compound	space group	theory	compression modulus [GPa]
BaInBi	P3m1	r2SCAN+rVV10	32
Sr4Ir2In3	C2/m	DFT (r2SCAN)	39